Calculated properties

Fe3PdSb8 [P2/m], (110) surface | PET-MAD, on structures that it relaxed and DFT didn't (remark: on (110), next to Fe and Sb) | co-adsorption energy of neighbouring H2O fragments from a machine-learning interatomic potential at its own optimised geometries: 0.20 eV
CaHf2Ir3 [P4/mmm], (001) surface | PET-MAD, on structures that it relaxed and DFT didn't (remark: on (001), O next to Ca, H to Ca and Ir) | co-adsorption energy of neighbouring H2O fragments from a machine-learning interatomic potential at its own optimised geometries: -1.96 eV